First-principles data

compound	system	functional	remark	result
isolated Ru⁰–Cs⁰ atom pair	lowest electronic state found, head-on collision, by centre-of-mass energy	scalar-relativistic ωB97M-V	not checked against measurements	distance of closest approach at 1000 eV 0.718 Å; distance of closest approach at 3000 eV 0.518 Å
the gas-phase addition RuOF4 + CH3OH → Ru(CH3O)(OH)F4	-	r²SCAN-D4//ωB97X-D3(BJ)	not checked against measurements; spin-contaminated	enthalpy of reaction at 298 K -53.0 kJ mol⁻¹
gas-phase reaction W(C2H4)(CO)5 → W(CO)5 + C2H4	-	a collision-limit estimate on ωB97M-V//PBE0-D3(BJ)	not checked against measurements	log10 of the upper-bound first-order rate constant (s⁻¹) in the high-pressure limit at 200 °C 2.3; log10 of the upper-bound first-order rate constant (s⁻¹) in the high-pressure limit at 300 °C 5.1; log10 of the upper-bound first-order rate constant (s⁻¹) in the high-pressure limit at 400 °C 7.0
reaction cyclo[C(CH2CH3)CH2CH2CHCH]* → EtCpH* + H* on Ni-terminated δ-Ni2Si(100) (axes b < a < c)	EtCpH: 1-ethylcyclopentadiene	r²SCAN+rVV10//rev-vdW-DF2	not checked against measurements	reaction energy for separately adsorbed reactants and products -0.29 eV